cubic Sc4Ru7Ge6 in Im-3m, No. 229; hybrid DFT (HSE06); density of states N(E) averaged over approximately EF ± 0.4 eV 0.543 states/eV per atom